Compound, Symmetry, Functional, Remark, a-axis length [angstrom], Unit cell dimension c [angstrom]
BiFeAl2O6, #146, r²SCAN, not the ground state, 5.158, 13.30